GaS, free-standing 2D crystal / HSE06@PBE / calculated E<sub>g</sub> 3.4 eV